{"formula": "amorphous InGaZnO_x (In/Ga/Zn molar ratio 2/1/3)", "case": "O atom (of a hydroxyl; neighbours Ga at 1.88 Å (which has 3 O), Ga at 1.96 Å (5 O); H at 0.987 Å; 0.99 Å from the defect) at interstitial H (charge -1; as a hydroxyl; nearest metals Zn at 2.4 Å, Ga at 2.5 Å, Ga at 2.5 Å, Ga at 2.6 Å and Zn at 3.3 Å)", "xc": "LAK ΔSCF on r²SCAN geometries", "remark": "a learned potential made the glass; metals trap two of the electrons, and in HSE06 such forms are almost never as stable as charge +1; includes a lasting rearrangement of the glass; without the cell's charged background, about 0.2 eV higher per unit of positive charge", "ΔEB(O 1s) with respect to the pristine-film O average [eV]": 0.81}
{"formula": "monoclinic hafnium oxide", "case": "Ta–Ca defect pair (Ta_Hf–Ca_Hf), charge -1, atom: O with 1 Ta at 1.96 Å, 1 Hf at 2.01 Å and 1 Ca at 2.21 Å, 2.0 Å from the defect", "xc": "r²SCAN ΔSCF", "remark": "such values missed their lab check", "O 1s BE shift referenced to the same crystallographic site in the pristine host [eV]": -0.28, "O 1s BE shift referenced to the mean over O sites in the pristine host [eV]": -0.52, "O 1s initial-state CLS vs. the equivalent site in defect-free bulk [eV]": -0.21, "screening contribution to the O 1s binding-energy shift with respect to the corresponding site in the pristine crystal [eV]": -0.07}
{"formula": "gaseous carbon monoxide (CO)", "case": "O atom (bonded to C), isolated molecule", "xc": "all-electron r²SCAN ΔSCF on r²SCAN+rVV10 geometries", "O 1s XPS peak shift in binding energy, referenced to O with 2 bonded H neighbours in H2O vapour [eV]": 2.75}
{"formula": "HZO", "sg": "#7", "case": "Ga–Al defect pair (Ga_Hf–Al_Zr), polar orthorhombic phase, Hf and Zr in alternate (001) planes, charge -2, atom: O with 1 Al at 1.87 Å, 1 Ga at 1.91 Å and 1 Zr at 2.20 Å, 1.9 Å from the defect", "xc": "HSE06 ΔSCF on r²SCAN geometries", "remark": "such values missed their lab check", "O 1s BE shift referenced to the same crystallographic site in the pristine host [eV]": -0.32, "O 1s BE shift referenced to the mean over O sites in the pristine host [eV]": -0.56}
{"formula": "Si(001) with an overlayer of SiO2", "case": "O atom (bonded to 2 Si at 1.60 to 1.62 Å with an angle of 163°; 2.7 Å from the defect's centre; 3.8 Å into the amorphous SiO2 from the interface) at a Si dangling bond (backed by three O) with added CH3 (charge 0; 2.8 Å into the amorphous SiO2 from the interface) in a stack", "xc": "PBEsol ΔSCF on HSE06 geometries", "remark": "atoms' shifts narrowly missed their lab check; one small model of the interface", "O 1s binding energy shift with respect to the same atom without the defect [eV]": -0.20, "initial-state component of the O 1s CLS vs. the same atom in the defect-free cell [eV]": -0.18, "O 1s chemical shift due to final-state effects, relative to the same atom in the defect-free system [eV]": -0.02}
{"formula": "TiN(001)/m-HfO2(010)/TiN(001) stack with 3.7 extra O atoms per nm²", "case": "O atom (bonded to 1 Si at 1.69 Å and 3 Hf at 2.22 to 2.46 Å; bonded to the added Si; 4.3 Å into the monoclinic HfO2(010) from the electrode's outer plane) at Si on Hf's site (3.6 Å into the monoclinic HfO2(010) from the electrode's outer plane) in a stack", "xc": "LAK ΔSCF on r²SCAN geometries", "remark": "atoms' shifts narrowly missed their lab check; one small model of the interface; includes a wider rearrangement of the stack; the shift's zero is unsure by a few tenths of an eV", "O 1s binding energy shift referenced to the average in defect-free monoclinic HfO2(010) at 3–5.5 Å from the metal [eV]": 1.31}
{"formula": "cubic yttrium oxide", "case": "Ge–Al defect pair (Ge_Y–Al_Y), charge -1, on the Y site with 6 O at 2.25 to 2.33 Å and the Y site with 6 O at 2.28 Å, atom: O with 1 Al at 1.80 Å and 2 Y at 2.28 to 2.40 Å, 1.8 Å from the defect", "xc": "r²SCAN ΔSCF", "remark": "such values missed their lab check", "ΔEB(O 1s) relative to the perfect crystal [eV]": -0.75, "initial-state O 1s binding-energy shift with respect to the pristine crystal [eV]": -0.81, "final-state contribution to the O 1s core-level shift relative to the perfect crystal [eV]": 0.06}
{"formula": "amorphous In-Ga oxide (In:Ga = 1:2)", "case": "O atom (neighbours Ga at 1.90 Å (which has 3 O), Ga at 1.91 Å (5 O), In at 2.14 Å (6 O); 2.98 Å from the defect) at an O vacancy holding one H (charge -1; as H on metal; the missing O was bonded to 3 Ga; nearest metals Ga at 1.9 Å, Ga at 2.2 Å, Ga at 2.5 Å, Ga at 2.5 Å and Ga at 2.9 Å)", "xc": "LAK ΔSCF on r²SCAN geometries", "remark": "not checked against measurements; a learned potential made the glass; metals trap two of the electrons, and in HSE06 such forms are almost never as stable as charge +1; includes a lasting rearrangement of the glass; without the cell's charged background, about 0.2 eV higher per unit of positive charge", "ΔEB(O 1s) with respect to the pristine-film O average [eV]": -0.42}
{"formula": "In2O3 in the amorphous phase", "case": "O atom (neighbours In at 2.10 Å (which has 5 O), In at 2.18 Å (5 O), In at 2.19 Å (3 O), In at 2.29 Å (5 O); 2.51 Å from the defect) at an O vacancy holding two H (charge 0; as two H on metals; the missing O was bonded to 4 In; nearest metals In at 2.1 Å, In at 2.2 Å, In at 2.4 Å, In at 2.9 Å and In at 3.9 Å)", "xc": "HSE06 ΔSCF on r²SCAN geometries", "remark": "not checked against measurements; a learned potential made the glass", "ΔEB(O 1s) with respect to the pristine-film O average [eV]": 0.22}
{"formula": "hydroxylated rutile SnO2(110), 4.7 OH_t and 4.7 OH_b per nm²", "case": "O atom (in HO2; bonded to H and O; accepting an H bond from O, donating an H bond to O) of the adsorbed product of the step OH* + H2O2 → OOH* + H2O, coverage 0.78 per nm²", "xc": "PBEsol ΔSCF on r²SCAN+rVV10 geometries", "remark": "not checked against measurements; the product may have lower forms", "O 1s binding energy shift relative to the O atom bonded to H and O in gas-phase H2O2 [eV]": -2.52}
{"formula": "HfO2 with an interfacial layer of SiO2 on Si0.5Ge0.5(001) strained to match silicon", "case": "O atom (bonded to 2 Si at 1.62 to 1.69 Å with an angle of 141°; 3.4 Å from the defect's centre; 1.0 Å into the amorphous SiO2 from the Si0.5Ge0.5/SiO2 interface at the channel's upper face) at a Si dangling bond (backed by two Si and one Ge) (charge -1; 0.2 Å into the Si0.5Ge0.5 from the Si0.5Ge0.5/SiO2 interface at the channel's upper face) in a stack", "xc": "PBEsol ΔSCF on HSE06 geometries", "remark": "atoms' shifts narrowly missed their lab check; one small model of the interface; the alloy is an ordered stand-in", "O 1s binding energy shift with respect to the average peak position within the amorphous SiO2 on top of the channel without the defect [eV]": -1.13, "initial-state term of the O 1s binding-energy shift relative to the average line in the amorphous SiO2 on the channel's top face without the defect [eV]": -0.35, "final-state effect on the O 1s core-level shift relative to the mean O 1s line of pristine amorphous SiO2 on the channel's upper face [eV]": -0.78}
{"formula": "a-In-Ga-O (cation ratio In:Ga = 2:1)", "case": "O atom (of those within 4 Å) whose 1s level changes most at an O vacancy holding one H (charge -1; with two electrons trapped on metals)", "xc": "LAK ΔSCF on r²SCAN geometries", "remark": "not checked against measurements; a learned potential made the glass; without the cell's charged background, about 0.2 eV higher per unit of positive charge; most sites may ionize in a larger cell; some sites aren't minima in HSE06; some sites include a lasting rearrangement of the glass; most sites are probably less stable than at charge +1", "O 1s BE shift vs. the defect-free film's O mean (average of 23 sites) [eV]": -0.17, "XPS binding-energy shift of O 1s from the oxygen average in the defect-free film (lowest value among 23 sites) [eV]": -1.27, "O 1s BE shift vs. the defect-free film's O mean (highest of 23 sites) [eV]": 0.54, "mean O 1s binding-energy shift of the 7 sites coordinated by 2 In and 1 Ga, referenced to the mean for O in the defect-free film [eV]": -0.26, "mean O 1s binding-energy shift of the 3 sites coordinated by 2 In and 2 Ga, referenced to the mean for O in the defect-free film [eV]": -0.03, "mean O 1s binding-energy shift of the 5 sites coordinated by 3 In and 1 Ga, referenced to the mean for O in the defect-free film [eV]": -0.06}